| Formula | Symmetry | Case | Functional | Remark | Result |
|---|---|---|---|---|---|
| H-passivated Si(110) with a single H bonded to every outermost Si atom | - | reaction SiH3Me → SiH2Me* + H* (opening one of the surface's Si-Si bonds; SiH3Me = methylsilane), 1.25 nm² supercell | HSE06-D3(BJ)//r2SCAN+rVV10 | not checked against measurements | reaction energy before product desorption, relative to the separated reactants 0.65 eV |
| BF adsorbed on Ru(0001) | - | - | rev-vdW-DF2 | this method missed its lab check | ΔE_f (vs. BH3(g), HF(g), H2(g)) -2.91 eV |
| sinoite (disilicon dinitride oxide) | - | tin atom occupying a silicon lattice site (Sn_Si), spin-polarized, total moment 0 μB at charge state 0 and 1 μB at charge state -1 | HISS | one charge is never the lowest (negative U); one vibration describes it poorly; such values missed their lab check | Huang–Rhys S of the final charge state 0 after a vertical transition at the geometry of charge state -1 69; effective phonon energy ħΩ in charge state 0, along the 0/-1 configuration coordinate 26 meV; Huang–Rhys S of the final charge state -1 after a vertical transition at the geometry of charge state 0 50; effective phonon energy ħΩ in charge state -1, along the 0/-1 configuration coordinate 31 meV; FWHM at 0 K of the luminescence from hole capture by a centre of charge -1 0.63 eV |
| polar orthorhombic (Pca21) Hf0.5Zr0.5O2 with Al on 12.5% of the cation sites, Si on 6.25% of the cation sites and compensating vacancies on 3.12% of the O sites | - | stress-free, one quasi-random Hf13Zr13Al4Si2O62 cell | r2SCAN+rVV10 | the polar phase is strongly distorted | effective coordination number of Al 5.3; mean bond length at Al sites 1.925 angstrom; effective coordination number of Hf 6.1; mean bond length at Hf sites 2.097 angstrom; effective coordination number of Zr 6.3; mean bond length at Zr sites 2.125 angstrom |
| pyridine adsorbed on bare hexagonal La2O3(0001) | - | molecular adsorption, coverage 0.83 nm⁻² | rev-vdW-DF2//r2SCAN+rVV10 | - | adsorption energy, negative when adsorption is favourable -0.69 eV |
| hafnium zirconate | Pc, #7 | iron atom occupying a hafnium lattice site (Fe_Hf), polar orthorhombic phase, Hf and Zr in alternate (001) planes, charge +2, spin 2, about C1 symmetry, nucleus: Zr with 7 O at 2.01 to 2.35 Å, 3.28 Å from the atom with the most spin | DD-PBE0 on HSE06 geometries | hardly checked against measurements for such a metal; a lower, rearranged state exists; the ground state is unsure; the isotropic part lacks core polarization | ⁹¹Zr dipolar hyperfine term T (A∥ = a_iso + 2T) -0.62 MHz |
| YAG (yttrium aluminum garnet) | - | titanium atom occupying an aluminum lattice site (Ti_Al), at the 16a Wyckoff position with 6 O nearest neighbours, average distance 1.92 Å | HSE06 hybrid DFT | less sure for a partly filled d or f shell; the carriers may be the host's own; a charge may not be stable; the host's gap may be too narrow; this method missed its lab check | (0/-) acceptor level above the valence band 6.13 eV; (0/-) acceptor level below the conduction band 0.16 eV |
| m-hafnium dioxide | - | iridium atom occupying a hafnium lattice site (Ir_Hf), spin-polarized, total moment 1 μB at charge state -2 and 0 μB at charge state -3 | HSE06 hybrid DFT | one charge is never the lowest (negative U); the host also self-traps holes; such values missed their lab check | FWHM at 0 K of the luminescence from hole capture by a centre of charge -3 0.46 eV |